Simulation summary

tetragonal Zr3TiLi4 (space group I4mm, No. 107) was studied in PET-OMat-S (machine-learned potential), where its formation energy equals 0.1 eV/atom.
tetragonal ThCo2Sn2 (space group P4/nmm, No. 129) was studied in PBEsol, where its lowest optical phonon at the zone centre (negative if imaginary) equals 19.00 cm⁻¹.
A neutral Sb vacancy in InGa2SbAs2 (space group P3m1) (24-atom cell) was studied in PBE+D3 (remark: doubtful), where its density of states within about 0.4 eV of the Fermi level equals 0.139 states/eV per atom.
Within PBE+D3(BJ), an atomically thin sheet of monoclinic Cr2MoS6 (space group C2/m, No. 12) (1L nanosheet) is found to have a work function of 5.5 eV.